Q: What does DFT-LDA give for tetragonal FeIr$_6$Al (P4/mmm) (spins parallel)?
A: The volume is 13 A^3/atom.

Task: estimate the r2SCAN meta-GGA result for rhombohedral ZrSi$_4$C$_5$ (R3m).
Answer: volume 11 A^3/atom

Q: What does DFT (PBEsol) give for orthorhombic Pd$_4$AuCuSn$_2$ (Pmmm)?
A: The volume is 16 A^3/atom.

Task: estimate the r2SCAN meta-GGA result for cubic CdGa$_7$ (Fm$\bar{3}$m).
Answer: volume 18 A^3/atom